Cs2ScU3O12 [R-3m] was studied in DFT-r2SCAN, where its net magnetization equals 0.00 μB per atom.
Within DFT-r2SCAN, V3Fe4Ga [R-3m, No. 166] is found to have a net magnetization of 0.61 μB per atom.
Within DFT-r2SCAN, YCoSn3 [Cmmm] is found to have a net magnetization of 0.00 μB per atom.